First-principles data

orthorhombic F7 Mn2 Na2 (Imm2) | r2SCAN meta-GGA | max. atomic spin moment m$_{s}$ 4.430 μ_B